Within LDA (VWN), NiCoGe<sub>2</sub>Si<sub>2</sub> in No. 160 (+3% biaxial strain parallel to (0001)) is found to have a density of states within about 0.2 eV of the Fermi level of 0.287 states/eV per atom.
Within DFT-PBEsol, GaNi<sub>3</sub>Co<sub>4</sub> in No. 139 (-0.5% biaxial strain parallel to (001)) is found to have a density of states within about 0.2 eV of the Fermi level of 1.160 states/eV per atom, a spin polarisation near the Fermi level of -65.03 %, a largest spin moment on one atom of 1.464 μB, an energy relative to the unstrained cell of 0.454 meV/atom and a mean in-plane stress, positive in tension of -1.463 GPa.
PbGa<sub>4</sub>Zn<sub>3</sub>Sr<sub>2</sub> in No. 115 (ε = +1.6% along [110], all other strain components zero) was studied in DFT-r2SCAN, where its density of states within about 0.2 eV of the Fermi level equals 0.327 states/eV per atom, its energy relative to the unstrained cell equals 1.225 meV/atom and its uniaxial stress, positive in tension equals 1.407 GPa.
Within DFT (LDA), BaAu4Bi4 in I4/m (on the lattice of CaAu4Bi4) is found to have a density of states within about 0.2 eV of the Fermi level of 0.348 states/eV per atom.
Within DFT-PBEsol, IrCoTa in No. 194 is found to have a density of states within about 0.2 eV of the Fermi level of 0.714 states/eV per atom, a shear modulus (Hill average) of 133.8 GPa, a Young's modulus (Hill average) of 349.9 GPa, a Poisson's ratio (Hill average) of 0.308, a longitudinal speed of sound in a polycrystal of 5.240 km/s and a transverse speed of sound in a polycrystal of 2.762 km/s.
AuBa in No. 62 (uniaxial [010] strain of +1.5%) was studied in DFT-HSE06, where its density of states within about 0.2 eV of the Fermi level equals 0.465 states/eV per atom.
InCo<sub>2</sub>Ta in No. 123 was studied in PBEsol+SOC, where its density of states within about 0.2 eV of the Fermi level equals 0.807 states/eV per atom, its largest spin moment on one atom equals 0.578 μB and its largest orbital moment on one atom, in size equals 0.038 μB.
Within optB86b-vdW, V3S4Se2 in P3m1 is found to have a density of states within about 0.2 eV of the Fermi level of 0.477 states/eV per atom, a spin polarisation near the Fermi level of -36.07 % and a largest spin moment on one atom of 0.848 μB.
Within rSCAN, PtCoY<sub>2</sub> in No. 123 (same cell size and shape as Y<sub>2</sub>CoNi) is found to have a density of states within about 0.2 eV of the Fermi level of 0.406 states/eV per atom, a mean Fermi velocity of 6.493 10⁵ m/s, a spin polarisation near the Fermi level of 34.82 % and a largest spin moment on one atom of 1.417 μB.
Within DFT-HSE06, Mg7Sn in Fm-3m is found to have a density of states within about 0.2 eV of the Fermi level of 0.289 states/eV per atom.
Within LAK, WSn<sub>2</sub>Se<sub>4</sub>Te<sub>2</sub> in No. 156 is found to have a density of states within about 0.2 eV of the Fermi level of 0.155 states/eV per atom.
Within HSEsol, WMoHfN<sub>3</sub> in No. 44 (P = 2.5 GPa) is found to have a density of states within about 0.2 eV of the Fermi level of 0.376 states/eV per atom.
Within vdW-DF-C09, Ir<sub>2</sub>SrSi<sub>2</sub> in No. 139 (ε = +3% along [100], all other strain components zero) is found to have a density of states within about 0.2 eV of the Fermi level of 0.274 states/eV per atom, an energy relative to the unstrained cell of 13.26 meV/atom and a uniaxial stress, positive in tension of 7.938 GPa.
Within DFT-r2SCAN, Ni<sub>4</sub>Co<sub>5</sub>Rh in No. 156 is found to have a density of states within about 0.2 eV of the Fermi level of 0.801 states/eV per atom, a spin polarisation near the Fermi level of -63.79 % and a largest spin moment on one atom of 1.983 μB.
Within DFT (LDA), CoIrRu<sub>4</sub> in No. 156 (uniaxial [11-20] strain of -1.6%) is found to have a density of states within about 0.2 eV of the Fermi level of 0.901 states/eV per atom, a spin polarisation near the Fermi level of -2.94 % and a largest spin moment on one atom of 1.089 μB.
Within BLYP, Pb<sub>4</sub>In<sub>2</sub>CuAu in No. 156 (same cell size and shape as AuCuIn<sub>2</sub>Sn<sub>4</sub>) (remark: doubtful) is found to have a density of states within about 0.2 eV of the Fermi level of 0.374 states/eV per atom.
Within DFT-PBEsol, Ba2Pt4Sn3Bi in P-4m2 is found to have a density of states within about 0.2 eV of the Fermi level of 0.517 states/eV per atom.
Within DFT-PBEsol, Ni<sub>2</sub>PtCo in No. 123 is found to have a density of states within about 0.2 eV of the Fermi level of 1.418 states/eV per atom, a spin polarisation near the Fermi level of -69.75 %, a shear modulus (Hill average) of 111.5 GPa, a Young's modulus (Hill average) of 289.2 GPa, an elastic constant C11 of 337.1 GPa and an elastic constant C12 of 181.5 GPa.
CdZn<sub>3</sub>Ca<sub>3</sub> in No. 44 was studied in DFT (LDA), where its density of states within about 0.2 eV of the Fermi level equals 0.750 states/eV per atom.
Within WC, PtAg6 in I4/mmm is found to have a density of states within about 0.2 eV of the Fermi level of 0.314 states/eV per atom.
Within MS1, Cu<sub>3</sub>Ge in No. 221 (+0.75% [001]/[110] shear strain) is found to have a density of states within about 0.2 eV of the Fermi level of 0.300 states/eV per atom, a mean Fermi velocity of 10.13 10⁵ m/s, an energy relative to the unstrained cell of 0.128 meV/atom and a shear stress of 0.500 GPa.
NpF<sub>3</sub> in No. 194 was studied in DFT-HSE06 (remark: doubtful), where its density of states within about 0.2 eV of the Fermi level equals 1.008 states/eV per atom and its spin polarisation near the Fermi level equals 100 %.
Al<sub>2</sub>PtZn<sub>2</sub>IrMn<sub>2</sub> in No. 115 was studied in DFT-HSE06, where its density of states within about 0.2 eV of the Fermi level equals 0.282 states/eV per atom, its spin polarisation near the Fermi level equals -12.97 % and its largest spin moment on one atom equals 4.152 μB.
Within DFT-r2SCAN, Pt<sub>7</sub>Ge in No. 225 is found to have a density of states within about 0.2 eV of the Fermi level of 1.053 states/eV per atom, a shear modulus (Hill average) of 47.74 GPa, a Young's modulus (Hill average) of 134.7 GPa, an elastic constant C11 of 310.3 GPa, an elastic constant C12 of 222.1 GPa and an elastic constant C44 of 50.35 GPa.
Co<sub>3</sub>MoSi<sub>4</sub> in No. 146 (-1% biaxial strain parallel to (0001)) was studied in DFT-r2SCAN, where its density of states within about 0.2 eV of the Fermi level equals 0.682 states/eV per atom, its energy relative to the unstrained cell equals 2.574 meV/atom and its mean in-plane stress, positive in tension equals -3.614 GPa.
Co<sub>2</sub>YB<sub>2</sub> in No. 70 (same cell size and shape as YIr<sub>2</sub>B<sub>2</sub>) was studied in DFT-PBEsol, where its density of states within about 0.2 eV of the Fermi level equals 0.549 states/eV per atom.
Au<sub>5</sub>Cr<sub>3</sub> in No. 65 (P = 6 GPa) was studied in r²SCAN+rVV10 (remark: not the ground state), where its density of states within about 0.2 eV of the Fermi level equals 0.495 states/eV per atom, its spin polarisation near the Fermi level equals 35.42 % and its largest spin moment on one atom equals 3.915 μB.
Ga<sub>5</sub>SiTe<sub>4</sub> in No. 87 was studied in r²SCAN+SOC, where its density of states within about 0.2 eV of the Fermi level equals 0.267 states/eV per atom.
theta-CuAl<sub>2</sub> in No. 140 was studied in DFT-r2SCAN, where its density of states within about 0.2 eV of the Fermi level equals 0.317 states/eV per atom.
YPt5As in P4/mmm was studied in DFT-r2SCAN, where its density of states within about 0.2 eV of the Fermi level equals 0.274 states/eV per atom, its shear modulus (Hill average) equals 60.45 GPa, its Young's modulus (Hill average) equals 164.1 GPa, its elastic constant C11 equals 261.3 GPa, its elastic constant C12 equals 178.9 GPa and its elastic constant C13 equals 139.7 GPa.
Within WC, Cu<sub>5</sub>Ni in No. 65 (P = 5 GPa) is found to have a density of states within about 0.2 eV of the Fermi level of 0.375 states/eV per atom.
Within DFT-r2SCAN, NbCo4Al3 in I4/mmm (+2% biaxial strain in the (001) plane) is found to have a density of states within about 0.2 eV of the Fermi level of 0.341 states/eV per atom, a spin polarisation near the Fermi level of 44.81 %, a largest spin moment on one atom of 0.776 μB and a mean in-plane stress, positive in tension of 6.386 GPa.